Formula & Space group & Method & Mean atomic volume [Å³/atom] \\
\hline
Ni2SnIn & P4/mmm & HSE12s & 15.1 \\